Calculated properties

Crystal & Functional & Result \\
\hline
P63/mmc Ta2GaC(0001) on Pm-3m PbTiO3(100) & r2SCAN+rVV10 & minimum distance across the interface d_min 2.03 Å; interface dipole 1.33 eV \\
hexagonal NbB2(11-20) on top of orthorhombic La3TaO7(110) & r2SCAN+rVV10 & minimum distance across the interface d_min 1.84 Å; interface dipole 2.05 eV \\
hexagonal Nb2AlC(0001) on top of SiO2(001) [I-42d] & r2SCAN+rVV10 & minimum distance across the interface d_min 1.98 Å; interface dipole -1.89 eV \\
orthorhombic ZrSi(111) on top of rhombohedral ZnSnO3(11-20) & r2SCAN+rVV10 & minimum distance across the interface d_min 1.72 Å; interface dipole -1.27 eV \\
hexagonal NbSi2(0001) on top of tetragonal BaSrTi2O6(110) [perovskite (100)] & r2SCAN+rVV10 & minimum distance across the interface d_min 1.76 Å; interface dipole -0.63 eV \\
fcc Cu(111) on top of cubic Si(111) & r2SCAN+rVV10 & minimum distance across the interface d_min 2.31 Å \\
tetragonal CoPt(001) on top of orthorhombic MoO3(100) & r2SCAN+rVV10 & minimum distance across the interface d_min 1.92 Å; interface dipole -2.10 eV \\
cubic ScAs(100) on top of monoclinic TiS3(001) & r2SCAN+rVV10 & minimum distance across the interface d_min 3.11 Å; interface dipole -0.61 eV \\
I4/m Ti5Se4(100) on Ia-3 Sc2O3(110) & r2SCAN+rVV10 & minimum distance across the interface d_min 1.98 Å; interface dipole 1.10 eV \\
cubic LaAlO3(110) on top of trigonal SiO2(10-10) & r2SCAN+rVV10 & minimum distance across the interface d_min 1.59 Å \\
cubic CoSi(100) on top of cubic Tl2PtCl6(100) & r2SCAN+rVV10 & minimum distance across the interface d_min 2.22 Å; interface dipole -0.43 eV \\
cubic BaMoO3(100) on top of trigonal Te(10-10) & r2SCAN+rVV10 & minimum distance across the interface d_min 2.68 Å; interface dipole -1.30 eV \\
tetragonal YSi2(001) on top of orthorhombic GaO2H(100) & r2SCAN+rVV10 & minimum distance across the interface d_min 2.38 Å; interface dipole 0.81 eV \\
hexagonal Pd2Ge(10-11) on top of tetragonal MnF2(110) & r2SCAN+rVV10 & minimum distance across the interface d_min 2.33 Å; interface dipole -0.62 eV \\
hexagonal close-packed Os(10-11) on top of HfO2(010) [Pbca] & r2SCAN+rVV10 & minimum distance across the interface d_min 1.99 Å; interface dipole 0.57 eV \\
Fm-3m VH2(111) on P42/nmc HfO2(001) & r2SCAN+rVV10 & minimum distance across the interface d_min 1.98 Å; interface dipole -0.06 eV \\
D0a Cu3Al(001) on top of hexagonal SrCuAs(0001) & r2SCAN+rVV10 & minimum distance across the interface d_min 3.15 Å; interface dipole 2.47 eV \\
cubic Ir(111) on top of orthorhombic Sr2PdO3(001) & r2SCAN+rVV10 & minimum distance across the interface d_min 3.04 Å; interface dipole 2.66 eV \\
cubic LaMg2(111) on top of orthorhombic Sr2Si(100) & r2SCAN+rVV10 & minimum distance across the interface d_min 3.09 Å; interface dipole 1.45 eV \\
face-centered cubic Rh(110) on top of cubic LaAlO3(110) & r2SCAN+rVV10 & minimum distance across the interface d_min 1.99 Å; interface dipole 0.03 eV \\
cubic TiRu(100) on top of orthorhombic CaSO4(010) & r2SCAN+rVV10 & minimum distance across the interface d_min 2.12 Å; interface dipole 1.94 eV \\
Pm-3m VIr3(110) on Pnma YCrO3(100) & r2SCAN+rVV10 & minimum distance across the interface d_min 1.80 Å; interface dipole 0.04 eV \\
hexagonal C(0001) on top of hexagonal CdS(0001)A & r2SCAN+rVV10 & minimum distance across the interface d_min 3.42 Å; interface dipole -0.62 eV \\
hexagonal NiAs(10-10) on top of cubic PbS(110) & r2SCAN+rVV10 & minimum distance across the interface d_min 2.30 Å; interface dipole 0.90 eV \\